Calculated properties

Crystal & Space group & Case & Method & Remark & Result \\
\hline
Si(100)-(2×1), with one H on each dimer atom & - & etch step (*Si)2(*SiH)SiF + HCl(g) → (*Si)(*SiH)SiClF + *SiH (HCl breaking the Si-Si back bond), 1.18 nm² cell & ωB97M-V//r2SCAN+rVV10 with a CCSD(T) cluster correction & r2SCAN+rVV10 missed its lab check on barriers & Ea from the adsorbed state 1.61 eV; ETS − E_separated reactants 1.33 eV; reverse reaction barrier 1.72 eV; overall barrier height, max(Ej − Ei) for state j after state i 1.61 eV \\
oxygen vacancy in a stack of (010)-oriented monoclinic HfO₂ between two Pt(111) electrodes & - & interface 2, 2.1 Å from the electrode's outermost plane, site bonded to 3 Hf and 1 Pt, 9.4×10¹³ /cm² & DFT-r2SCAN & one site in one model; not checked against measurements & formation energy with EF at the electrode Fermi level, relative to O₂ molecules 2.75 eV; ΔE_scav for O from this site to an interstitial position in the bulk-like part of the electrode (< 0 favourable) 3.84 eV; energy to move O from this site to the nearer interface (negative if favorable) 0.02 eV \\
first transition state in the aqueous cleavage of the P-O bond of PO(OH)2-OPO(OH)2 (a cluster model of phosphosilicate glass) by HF2⁻ & - & 3 further explicit waters, etchant at 1 mol/L, associative path; at this point: P-F forms and H transfer & ωB97M-V/SMD//B3LYP-D4 & - & Wiberg bond index of the P–O bond to the leaving group 0.63; IAO-derived charge of the phosphorus center 2.24 e; intrinsic atomic orbital (IAO) charge of the departing oxygen -0.95 e; WBI of the forming P–F bond 0.24 \\
bulk solid phase of LaF₃ & P-3c1 & etch reaction LaF3(s) + 2 HBr(g) → LaFBr2(g) + 2 HF(g) & RPBE//r2SCAN+rVV10 & only r2SCAN+rVV10 has a lab check's verdict & overall ΔE per removed atom 2.44 eV \\
tetragonal lead titanate & - & point defect Sb_Pb & r2SCAN with HSE06 band edges & a further charge may be stable; this method missed its lab check & minimum stable charge state 0.00 e \\
phosphorus substituting for copper at the metastable Σ5 (310)[001] symmetric tilt GB in θ-CuAl₂ & - & most favorable segregation site, 1 solute per 0.91 nm² & DFT-r2SCAN & - & distance from the P solute to the nearest Al atom 2.38 Å; site volume of the P solute from Voronoi tessellation 17.3 Å^3 \\
clean NiSi(010) surface (indexed in Pnma with b as the shortest axis) & - & surface Si atom (bonded to 4 Ni and Si, and to S of the adsorbate; 0.1 Å above the adsorbate-free surface's top heavy atom) beside reacted SOCl2 (split into OS (on Ni and Si) and 2 × Cl (on Si)), surface concentration Γ = 0.89 nm⁻² & RPBE ΔSCF on r2SCAN+rVV10 geometries & its lab check passed, but had no case like this; the thin slab distorts; the surface is metastable, as it has a lower form; other products may be lower & Si 2p3/2 core-level binding energy (CLBE, Fermi-level reference, aligned to one measured peak) 99.52 eV; Si 2p3/2 CLS relative to the substrate component -0.15 eV \\
gas-phase reaction TiF3Cl → TiF2Cl + F & - & - & ωB97M(2)//PBE0-D3(BJ) & - & enthalpy of bond dissociation at 298 K 541.7 kJ/mol \\